formula & case & method & remark & ²H quadrupole coupling constant C_Q [MHz] & quadrupolar asymmetry \\
\hline
InGaZnO4 (amorphous, low density, 4.75 g/cm³) & H atom (neighbours Ga at 1.64 Å (which has 3 O), In at 1.98 Å (4 O); nearest O at 2.64 and 2.73 Å) at an O vacancy holding two H (charge 0; as two H on metals; the missing O was bonded to 2 In and 1 Ga; nearest metals Ga at 1.7 Å, In at 2.0 Å, In at 2.4 Å, Ga at 3.3 Å and Zn at 3.8 Å) & HSE06 on r²SCAN geometries & such values missed their lab check, which had only other elements; a learned potential made the glass & 0.085 & 0.03 \\